formula, theory, Hirshfeld charge on the Mo in the first product [e], O-H distance (new bond in the second product) [Å], O-H Mayer bond order (new bond in the second product), Hirshfeld charge on the O in the second product [e]
gas-phase abstraction MoH2(EtCp)2 + O → MoH(EtCp)2 + OH, ωB97X-D3(BJ), 0.36, 0.98, 0.99, -0.17